At the EAM (force field) level, CoNiAl in P3m1 (remark: doubtful: it relaxed to a cell whose proportions differ from the given one's by over 8%) shows a lowest optical phonon frequency at Γ (imaginary shown as negative) of 103.2 1/cm.
At the PET-OMat-S (machine-learned potential) level, tetragonal WPt₃ in I4/mmm ((001) biaxial strain, ε_∥ = -2.25%, ε_⊥ = 0) shows a lowest optical phonon frequency at Γ (imaginary shown as negative) of 119.8 1/cm.
At the PBEsol level, orthorhombic ordered Ba₀.₅Ca₀.₅TiO₃ in Imm2 (biaxially strained by +2% in the (100) plane) shows an electron band mass of 0.91 m_e.
According to SevenNet-l3i5 (machine-learned potential), orthorhombic V₃Mn₃Sn₂ in Amm2 (biaxially strained by -0.8% in the (001) plane) has a strain energy of 1.207 meV/atom and a mean in-plane stress σ_∥ (positive = tensile) of -1.638 GPa.